First-principles data

Compound, Space group, System, Method, Remark, Result
beta-Ga2O3, C2/m, "N-on-O substitution adjacent to a Zr-on-Ga substitution, ground-state configuration in each charge state", DD-r2SCAN, the pair may not be bound; the supercell may bias an open shell's anisotropy; not checked against measurements, "slope of defect formation energy vs. (001) biaxial tensile strain, charge state +1, Fermi level at VBM -232 meV/%; linear coefficient of E_f(ε) for uniaxial stress in the [100] direction, ε > 0 in tension, charge state +1, ε_F at the VBM -58 meV/%"
bilayer of H-WSTe (Te-W-S from the bottom) on H-WSTe (S-W-Te from the bottom) in AbA CbC stacking, -, "stacking written from the bottom layer up, anion sites capitalized", DFT-LDA, not checked against measurements, valence band maximum with respect to the top-surface vacuum level -5.967 eV; E_CBM − E_vac (top side) -4.819 eV
zinc-blende GaAs, F-43m, "interstitial Ti, charge +1, spin 3/2, about Td symmetry, nucleus: As with 4 Ga at 2.46 to 2.53 Å and 1 Ti at 2.85 Å, 2.85 Å from the atom with the most spin, mean of 6 alike", HSE06 hybrid DFT, the isotropic part lacks core polarization; in a test radical the isotropic part was over 25% off the all-electron value, "arsenic-75 hyperfine tensor eigenvalue with the smallest absolute value -10.4 MHz; ⁷⁵As A-tensor principal value (second largest in magnitude) -13.4 MHz; principal HFCC A(⁷⁵As), greatest in magnitude 13.9 MHz"
orthorhombic Ni2Si, Pnma, "one P atom captured by the Si monovacancy, vacancy creation plus P insertion beside 9 Ni, PH3 dissociating to supply P and give off H2, removed Si at the pure element's chemical potential", r2SCAN meta-GGA, not checked against measurements, solution energy E_sol excluding zero-point energy 0.40 eV; heat of solution with zero-point correction 0.22 eV
reaction CoCp2* → Co(cyclo[CCHCHCHCH])(Cp)* + H* on Co/Si-terminated CoSi(100) precovered with 2.6 N(CH3)2 per nm², -, supercell area of 1.56 nm², optB88-vdW//rev-vdW-DF2, the same calculation in rev-vdW-DF2 missed its lab check on clean surfaces' barriers, "transition-state energy relative to the adsorbed reactant 0.39 eV; ΔE_a,app (covered − clean), with gas-phase reference states 0.46 eV"
SrF2(111), -, "reaction Sr(NH2)* + F* → Sr vacancy + SrF(NH2)(g) at a top Sr atom (originally bonded to 7 F), 1.29 nm² cell", rev-vdW-DF2//r2SCAN+rVV10, not checked against measurements, E_des(etch product) 5.88 eV
bare TiN(100) surface, -, "reaction TaCl5 → TaCl4* + Cl* (dissociative adsorption), 1.16 nm² supercell", rev-vdW-DF2//r2SCAN+rVV10, not checked against measurements, ΔE_ads before reaction (negative if bound) -4.09 eV; ΔE_rxn from the separated reactants to the product -4.02 eV
organosilica glass (SiCOH) with equimolar CH3 and Si (model composition Si22C22O33H66), -, one Cl2 molecule, transition-state theory on PBE0-D3(BJ) on r2SCAN+rVV10 geometries, "not checked against measurements; the glass is a bond-switching model; for the intact gas, which may also react with the glass; uncertain by an order of magnitude or more; a real film may be far more permeable; in some cells what the saddle joins is unconfirmed, or the barrier is only a lower bound for its path, or a lower path may be missing, or one of the path's saddles is unconfirmed, so the barrier may be too low, or the top is approximate, as no saddle converged", "log10 of the permeation coefficient in mol/(m·s·Pa) (low-pressure limit, 25 °C, median of 5 cells) -24.9; log10 of the permeation coefficient in mol/(m·s·Pa) (low-pressure limit, 200 °C, median of 5 cells) -21.4; log10 of the permeation coefficient in mol/(m·s·Pa) (low-pressure limit, 400 °C, median of 5 cells) -19.6"
Si dangling bond (backed by two C and one N) with added NH2 near the interface of nitrided SiO2 on 4H-SiC(11-20), -, "0.7 Å from interface 1, 4H-SiC side", HSE06 hybrid DFT, one site in one model; shallow levels aren't counted; a lower structure may be missing; its depth differs with its charge, most stable charge state from the VBM to the CBM of 4H-SiC 0.00 e
Si-rich a-SiN:H with 13 at.% H (Si52N56H16 model), -, "reaction Si-Si + H2 → Si-H + H-Si of one molecule with one Si-Si bond, at one 2.37 Å bond picked as typical, with the attacked Si bonded to 2 N and 2 Si, and the leaving Si to 1 H, 2 N and 1 Si at angles of 100°, 114° and 119° to the bond", r2SCAN+rVV10, "barely checked against measurements; the glass is a bond-switching model; other bonds change too; probably about 0.2 eV too low, to judge by coupled cluster on molecules; the highest of 2 saddles; a higher saddle may lie on the way", transition state energy E_TS (referenced to the free gas and pristine glass) 2.74 eV; activation barrier ΔE‡ referenced to the molecule's most stable precursor state at the bond 2.85 eV
the reaction N2O* → NO* + N* on Ru(0001) precovered with 1.3 cod per nm², -, "1.59 nm² cell, cod: 1,5-cyclooctadiene", rev-vdW-DF2, -, "TS bond distance of the cleaving N–N bond 1.68 Å; ν_imag of the transition state (magnitude, slab frozen) 325 cm⁻¹; net atomic Bader charges summed over the adsorbate in the transition state -1.30 e; zero-point energy contribution to the forward activation barrier -0.02 eV"
"initially bare Mo(110), then modified (added S: 7.2 per nm²)", -, "recoil ejection of MoS from the surface, kick along the outward normal to the group MoS as a whole with ligands that it shared with its neighbours, which has 10 Mo-Mo, 1 Mo-S and 3 S-Mo bonds to the surface and whose Mo lies 1.72 Å below the highest atom, 0.84 nm² cell at 0 K, one trajectory after a recoil of 11.58 eV", r2SCAN molecular dynamics, -, restoring force on MoS at 13.98 fs 5.13 eV/Å; restoring force on MoS at 27.99 fs 4.12 eV/Å; restoring force on MoS at 43.03 fs 2.77 eV/Å; restoring force on MoS at 60.42 fs 2.28 eV/Å; restoring force on MoS at 84.27 fs 2.00 eV/Å; restoring force on MoS at 108.74 fs 1.46 eV/Å